Calculations on hexagonal Ti$_{4}$MoC$_{2}$N$_{3}$ in P6$_{3}$/mmc with r²SCAN yield an elastic shear modulus of 195 GPa and a Young's modulus (Y) of 482 GPa.

Calculations on triclinic K$_{2}$Nb$_{3}$SbO$_{11}$ in P$\bar{1}$ with r²SCAN yield an elastic shear modulus of 96 GPa and a Young's modulus (Y) of 242 GPa.

With r²SCAN+rVV10, we obtain for orthorhombic ordered GaSb$_{0.5}$As$_{0.5}$ in Pna2$_{1}$ an elastic shear modulus of 40 GPa and a Young's modulus (Y) of 100 GPa.

Calculations on Ta2As3 in C2/m with r²SCAN yield an elastic shear modulus of 100 GPa and a Young's modulus (Y) of 245 GPa.